First-principles data

## HCl adsorbed on bare Si(111), with adatoms and rest atoms (2×2), coverage 0.65 per nm², reacted: split into Cl (on Si) and H (on Si), 1 Cl-H bond opened
r2SCAN+rVV10 results
remark: this method missed its lab check; other products may be lower
E_ads for reactive adsorption from the gas phase (negative if exothermic): -2.67 eV

## amorphous Ga-Zn-O with Ga:Zn = 5:1, Ga atom (bonded to 4 O; 3.01 Å from the defect) at interstitial H (charge -1; as a hydroxyl; nearest metals Ga at 2.3 Å, Ga at 2.4 Å, Ga at 2.4 Å, Ga at 2.9 Å and Ga at 3.0 Å)
HSE06 on r2SCAN geometries results
remark: such values missed their lab check; a learned potential made the glass; metals trap two of the electrons, and in HSE06 such forms are almost never as stable as charge +1
⁷¹Ga quadrupolar coupling constant C_Q: 35.9 MHz

## ordered Hf0.5Zr0.5O2 (space group #7), substitutional Mg impurity at the Hf site complexed with an O vacancy, polar orthorhombic phase, Hf and Zr in alternate (001) planes, charge -2, on the O site with 2 Hf at 2.13 to 2.25 Å and 2 Zr at 2.13 to 2.26 Å, atom: Hf with 6 O at 2.06 to 2.21 Å, 2.1 Å from the defect
r2SCAN ΔSCF results
remark: such values missed their lab check, which had only other elements; the frozen core may make Hf's shifts 10 to 20% too large
Hf 4f binding energy shift with respect to the pristine bulk: -1.21 eV
initial-state term of ΔEB(Hf 4f) (defective minus perfect crystal): -0.75 eV
screening contribution to the Hf 4f binding-energy shift with respect to the pristine crystal: -0.46 eV

## bare Ir(111) surface, Cl atom (bonded to 3 Ir of the surface) of reacted MoOCl4 (split into Cl3MoO (on Ir) and Cl (on Ir)), adsorbate coverage of 0.98 per nm²
RPBE ΔSCF on r2SCAN+rVV10 geometries results
remark: not checked against measurements; other products may be lower
ΔEB(Cl 2p3/2) relative to Mo-bonded Cl in MoOCl4 gas with the surface's pre-adsorption work function added: -1.52 eV

## β-Si3N4(0001) with 6.0 NH2 and 6.0 NH per nm², then modified (NH2 replaced by Cl: 0.7 per nm²), recoil ejection of Cl from the surface, single trajectory, Cl bonded to 1 surface Si atom and 0.48 Å lower than the highest atom, given 6.45 eV of kinetic energy along the outward normal, 1.50 nm² supercell, T = 0 K
r2SCAN molecular dynamics results
remark: the fragment may still share charge with the slab where its flight was stopped
normal kinetic energy of the Cl atom at 8.8 fs: 5.70 eV
normal kinetic energy of the Cl atom at 19.3 fs: 4.56 eV
normal kinetic energy of the Cl atom at 29.8 fs: 3.77 eV
normal kinetic energy of the Cl atom at 40.3 fs: 3.25 eV
normal kinetic energy of the Cl atom at 52.3 fs: 2.87 eV

## Y3Os (space group Pnma), r2SCAN structure, axes c < a < b
DFT (PBEsol) results
ballistic-limit conductance per cross-sectional area, current crossing the (111) plane: 0.238 ×10¹⁵ S/m²

## H elimination from adsorbed cyclo[CCHCHCHCH] to adsorbed cyclo[CCCHCHCH] plus adsorbed H on the Si-terminated TaSi2(10-12) surface
harmonic transition-state theory on optB88-vdW//rev-vdW-DF2 results
remark: the same calculation in rev-vdW-DF2 missed its lab check on barriers
log10 kf(200 °C) in s⁻¹: 4.0
log10 kf(300 °C) in s⁻¹: 5.6
log10 kf(400 °C) in s⁻¹: 6.7

## HCl on GaN(10-10) with full NH2 coverage of the top Ga atoms and full H coverage of the top N atoms (one per atom), coverage 1.01 per nm², reacted: split into Cl (unbound) and H (on N), 1 Cl-H bond opened
RPBE-D3//r2SCAN+rVV10 results
remark: not checked against measurements; other products may be lower
E_ads for reactive adsorption from the gas phase (negative if exothermic): -1.54 eV